Calculated properties

The (100) surface of Sr₂MnO₃Cl [P4/nmm] (9.6 Å film) was studied in DFT-LDA (remark: doubtful: it includes the strain energy of another functional's geometry), where its surface energy γ equals 1.12 J/m2.
The (110) surface of TiVO4 [C2221] (9.2 Å film) was studied in DFT (PBEsol), where its surface energy γ equals 0.71 J/m2.
The (110) surface of CrCo₅Ga₄ [P4/mmm] (6.0 Å film) was studied in DFT (PBEsol), where its surface energy γ equals 1.92 J/m2.
The (010) surface of double perovskite La₂NiTiO₆ (11.1 Å film) was studied in HSE06 hybrid DFT, where its surface energy γ equals 1.13 J/m2.
Within HSE06 hybrid DFT, the (110) surface of Hf₂CuGa [Fm3̄m] (6.9 Å film) (remark: doubtful: it includes the strain energy of another functional's geometry) is found to have a surface energy γ of 1.83 J/m2.
The (100) surface of Pd4AgSn [C2/m] (4.2 Å film) was studied in DFT (PBEsol), where its surface energy γ equals 1.71 J/m2.
Within HISS, the (010) surface of Pd₅Se [C2/m] (6.5 Å film) (remark: doubtful: it includes the strain energy of another functional's geometry) is found to have a surface energy γ of 0.95 J/m2.
The (010) surface of Al₃BP₃As [Pmm2] (9.3 Å film) was studied in PET-OMAD-S (machine-learned potential), where its surface energy γ equals 0.92 J/m2.